According to PBEsol, Cu2HgSiSTe2Se (Cm, No. 8) (+1.2% shear deformation between [001] and [010]) has a lowest q = 0 optical phonon frequency ν_opt (minus sign if imaginary) of 23.01 cm⁻¹.
According to r2SCAN, HfTiAu (P4/nmm) has a lowest q = 0 optical phonon frequency ν_opt (minus sign if imaginary) of 63.03 cm⁻¹.
At the SevenNet-l3i5 (machine-learned potential) level, Au2Ag3 (R-3m, No. 166) shows a lowest q = 0 optical phonon frequency ν_opt (minus sign if imaginary) of 29.24 cm⁻¹.
At the PET-OMat-S (machine-learned potential) level, TaPtCoAl (P4mm, No. 99) shows a lowest q = 0 optical phonon frequency ν_opt (minus sign if imaginary) of 93.73 cm⁻¹.